- rhombohedral K2TaNbO6 (R3m), Hf_Nb, 1 in 4: PBEsol (remark: doubtful: it includes the strain energy of another functional's geometry) substitution energy -0.2 eV
- SiGe (Ama2), (100) surface, 9.8 Å film, hydrogen-capped: HSE06@PBE ionization potential 4.8 eV
- tetragonal HfTiN2 (P4/mmm): PBEsol heat of formation -1.9 eV per atom
- trigonal NbWS2Se2 (P3m1), Sb_Se (next to 3 Nb), 25% Sb: PBE+D3(BJ) electronic density of states near the Fermi level (within about 0.4 eV) 0.339 states/eV per atom
- CuPt-ordered InGaSb2 (R3m), (11-20) surface, 4.5 Å film: PBE ionization potential 4.8 eV
- monoclinic FeNi5O6 (C2/m): PBE (remark: not the ground state; doubtful) electronic density of states near the Fermi level (within about 0.4 eV) 0.594 states/eV per atom, spin polarization near the Fermi level -47.17 %
- Pd, (10-10) film, about 9 Å thick: r2SCAN workfunction 5.2 eV
- monoclinic TiSiO4 (P2), V_O^0 (site 6 of 6), 36-atom cell, from the pure elements: PBE defect formation energy 5.4 eV
- chalcopyrite CuGaSe2 (I-42d), (110) slab, 13.8 Å film: r2SCAN (remark: doubtful: it includes the strain energy of another functional's geometry) γ_surf 0.4 J m⁻²
- monoclinic AgIn (C2/m), (100) slab, 4.9 Å film: PBE workfunction 4.1 eV
- triclinic Al2TaNbN4O2 (P1), Si_N (site 3 of 4), 1 in 12: PBEsol substitution energy 5.1 eV
- tetragonal SnCuO2 (P4mm), Al_Cu, 1 in 8: PBE+D3(BJ) substitution energy -4.4 eV